First-principles data

K2HgSnBr6 (P4/mmm) / DFT-PBE / formation energy from the elements -1.11 eV atom⁻¹
ScGa2AlO6 (R3) / DFT-PBE (remark: doubtful: it includes the strain energy of another functional's geometry) / formation energy from the elements -2.48 eV atom⁻¹
Zr3CN2 (C2/m), C2/m-type order, 44% pairs of dissimilar atoms / DFT-PBEsol / formation energy from the elements -1.66 eV atom⁻¹
BiVC2 (P3m1) / PET-OMat-S (machine-learned potential) (remark: doubtful: it includes the strain energy of another functional's geometry) / formation energy from the elements 0.82 eV atom⁻¹